DFT results

Task: estimate the r²SCAN+D3(BJ) result for Ga-site Zn (Zn_Ga) (site 4 of 4) in Ga4Al2P3Sb3 [P3m1, #156] (1 out of 12) (remark: doubtful).
Answer: substitution energy 0.1 eV

Q: What does DFT-HSE06 give for copper iron aluminum oxide (Cu2FeAlO4) [P-3m1, #164]?
A: The max. atomic spin moment ms is 4.142 μ_B.

Task: estimate the DFT-r2SCAN result for the (11-20) surface of Sc2InSe [P63/mmc] (7.3 Å film).
Answer: nearest-neighbor distance averaged over all atoms 2.691 Å, extent of the slab's atomic coordinates along the surface normal 6.079 Å and minimum interatomic distance 2.600 Å

Task: estimate the DFT-r2SCAN result for InGaNb2O8 [P2].
Answer: polycrystalline shear modulus in the Voigt-Reuss-Hill approximation 70.34 GPa, E_VRH 188.6 GPa, mixing enthalpy with respect to P2/c InNbO4 and P2/c GaNbO4 15.17 meV atom⁻¹, Poisson's ratio (Voigt–Reuss–Hill average) 0.341, longitudinal sound velocity vl (polycrystalline) 6.936 km/s and polycrystalline transverse sound velocity 3.408 km/s